DFT results

Task: estimate the r²SCAN result for La2ZnZrO6 in R-3.
Answer: hole conductivity effective mass (directional harmonic mean) 0.982 m₀

Q: What does DFT-LDA give for Cs2Pb2Cl3Br3 in Cm (-1.6% biaxial strain in the (100) plane)?
A: The hole conductivity effective mass (directional harmonic mean) is 0.159 m₀, the ΔE vs. the undeformed cell is 2.071 meV/atom and the mean in-plane stress σ∥ (positive = tensile) is -0.535 GPa.